Simulation summary

formula & method & refractive index at long wavelengths & electronic permittivity & refractive index at 589 nm & birefringence at long wavelengths & birefringence at 589 nm & Abbe number & measured \\
\hline
y-yttrium pyrosilicate & r2SCAN shifted to the HSE06 gap & 1.71 & 2.94 & 1.73 & 0.017 & 0.018 & 61 & Y2Si2O7 (phase not stated): refractive index 1.731 (at 589 nm, least principal value) \\